First-principles data

PBEsol run on BaCrO₄(110) surface (space group I4₁/amd), film 11.1 angstroms in thickness finished: E_vac − E_CBM = 4.43 eV
PBEsol run on Ca2Pd3AuSi4 (space group P-4m2), Cd substituting for Au, 1 in 4 finished: energy of substitution = 0.90 eV
PBEsol run on CsVS2O8 (space group P-3), neutral V-on-S antisite, 36-atom cell finished: average displacement of first-nearest-neighbor atoms away from the defect site = 0.222 Å, largest displacement magnitude among host-lattice atoms = 0.307 Å
TASK run on Ba₄PtO₆ (space group R-3c), point defect In_Pt, 1/4 substitution finished: maximum local spin moment = 0.130 μ_B
HSE06 run on B₅N₄P(100) surface (space group I-4), film 12.1 angstroms in thickness finished: ionization potential = 5.59 eV
MS0 run on Mo₂IrCo(110) surface (space group P4/mmm), film 5.7 angstroms in thickness finished: electronic density of states near the Fermi level (within about 0.2 eV) = 1.123 states/eV per atom
r²SCAN run on LaGd₃Cd₁₂ (space group P-6m2) finished: electronic density of states near the Fermi level (within about 0.4 eV) = 0.550 states/eV per atom, spin polarization around the Fermi energy = -7.20 %, maximum local spin moment = 7.278 μ_B, ΔE_mix vs. P63/mmc GdCd₃ and P63/mmc LaCd₃ = 5.826 meV per atom
SevenNet-l3i5 (machine-learned potential) run on ScPt9Sn2 (space group P4/mmm), neutral Pt vacancy (site 4 of 4), 24-atom cell, from the pure elements finished: defect formation enthalpy ΔHf = 0.97 eV
r²SCAN run on HPN2 (space group P212121), neutral N vacancy (3-fold site), 32-atom cell, from the pure elements finished: defect formation enthalpy ΔHf = 3.20 eV
PBEsol run on paratellurite (TeO₂), (101) facet, film 12.2 angstroms in thickness finished: average nearest-neighbor distance ⟨dNN⟩ = 1.908 Å, distance between the top and bottom atomic planes of the slab = 10.89 Å, shortest nearest-neighbor distance = 1.881 Å
HSE06 run on Li₇TaO₆ (space group R3), point defect Na_Li (site 2 of 3), 1/14 substitution finished: unit-cell edge length c = 14.54 Å, mean distance between the dopant and its 4 nearest neighbours = 2.189 Å, atomic volume change ΔΩ/Ω0 = 3.626 %
PBEsol run on Sr₂Ag₂Ge, thin film exposing the (010) face, with a thickness of about 12 Å, orientation given in the ordered crystal's own axes finished: cell length a = 8.542 Å, unit-cell edge length b = 11.52 Å, average nearest-neighbor distance ⟨dNN⟩ = 2.885 Å, separation of the outermost nuclei along the surface normal = 10.64 Å
r²SCAN run on NaY₂AgSe₄ (space group P2/m), neutral point defect V_Ag, calculated in a cell of 32 atoms finished: average displacement of first-nearest-neighbor atoms away from the defect site = 0.056 Å, largest displacement magnitude among host-lattice atoms = 0.070 Å
PBEsol run on ordered CuIn₀.₅Al₀.₅Te₂ (space group I-4) finished: reciprocal of the direction-averaged inverse hole effective mass = 0.146 m0, VRH shear modulus G = 22.99 GPa, polycrystalline Young's modulus (Hill) = 60.44 GPa, single-crystal elastic constant C11 = 74.24 GPa, single-crystal elastic constant C12 = 44.66 GPa
rVV10 run on In2PbF4 (space group I4/mmm), sheet, 2 layers finished: theoretical smallest valence-to-conduction band gap at the same k-point = 2.142 eV
r²SCAN run on VWC₂ (space group Imm2) finished: density ρ = 10.86 g/cm^3, average nearest-neighbor distance ⟨dNN⟩ = 2.155 Å, avg. distance from V to its 6 NNs = 2.161 Å, avg. distance from W to its 6 NNs = 2.157 Å
r²SCAN run on ordered Mg₂RuAl₀.₂₅In₀.₇₅ (space group Imm2) finished: density ρ = 5.341 g/cm^3, average nearest-neighbor distance ⟨dNN⟩ = 2.675 Å, cell length a = 4.523 Å, unit-cell edge length b = 16.82 Å, unit-cell edge length c = 7.928 Å, avg. distance from In to its 3 NNs = 2.655 Å
LDA run on In2GaTe3 (space group I4/mmm), (110) surface, 12.1 Å film (remark: doubtful) finished: electronic density of states near the Fermi level (within about 0.2 eV) = 0.407 states/eV per atom
HSE06 run on beta-Co₂As₂O₇ finished: cell length a = 6.549 Å, unit-cell edge length b = 8.674 Å, unit-cell edge length c = 4.764 Å, density ρ = 4.772 g/cm^3, average nearest-neighbor distance ⟨dNN⟩ = 1.754 Å, β (conventional cell) = 102.5 degrees
PBEsol run on AgSbS₂(100) surface (space group P4mm), film 11.0 angstroms in thickness finished: E_surf = 0.19 J/m2
LDA run on AlSiTe (space group C2/m) finished: cell volume per atom = 26.1 Å3/atom
MS2 run on KSrRhH₆ (space group F-43m), neutral point defect V_Rh, 36-atom cell, μi = μi(pure element) (remark: doubtful: it includes the strain energy of another functional's geometry) finished: defect formation enthalpy ΔHf = 4.61 eV
SOGGA run on Mg2InBi (space group Pmmn), (001) surface, 10.5 Å film (remark: doubtful: the cells may differ in a second way, such as a distortion that only some of them made, so their differences needn't come from the stated change) finished: electronic density of states near the Fermi level (within about 0.2 eV) = 0.446 states/eV per atom
GFN1-xTB (tight binding) run on TiPtS₄ (space group P-3m1) (remark: doubtful: it relaxed to a cell whose proportions differ from the given one's by over 8%) finished: electronic density of states near the Fermi level (within about 0.4 eV) = 1.022 states/eV per atom
HSEsol run on Ti₁₀NiSnSb₄ (space group C2), neutral point defect Ti_Sb, calculated in a cell of 32 atoms finished: electronic density of states near the Fermi level (within about 0.4 eV) = 0.653 states/eV per atom
LDA run on Mg3Au (space group P63cm) finished: electronic density of states near the Fermi level (within about 0.4 eV) = 0.304 states/eV per atom
r2SCAN+rVV10 run on L12 MnNi₃ (space group Pm-3m) finished: electronic density of states near the Fermi level (within about 0.4 eV) = 0.674 states/eV per atom, spin polarization around the Fermi energy = -24.34 %, maximum local spin moment = 3.614 μ_B [expt.: ordered moment 3.18 μB (powder, for Mn, ordered, W = 0.905, neutron diffraction)]
PET-OMat-S (machine-learned potential) run on Ta₂W₃Mo₄(11-20) surface (space group P-3m1), film 4.5 angstroms in thickness finished: E_surf = 2.79 J/m2
rVV10 run on Zr₃NbS₈ (space group R-3m) finished: cell volume per atom = 22.6 Å3/atom
PBEsol run on Zn5S4Te (space group I-4), neutral H interstitial, 30-atom cell finished: theoretical max. energy gap near EF = 1.065 eV, theoretical highest occupied to lowest unoccupied eigenvalue gap = 0.288 eV
PBEsol run on Ca₃Zn₃Cd (space group Imm2) finished: formation energy per atom = -0.23 eV/atom
r2SCAN+rVV10 run on montebrasite (LiHAlPO₅), point defect Si_Al (site 1 of 2), 1/4 substitution finished: energy of substitution = 6.14 eV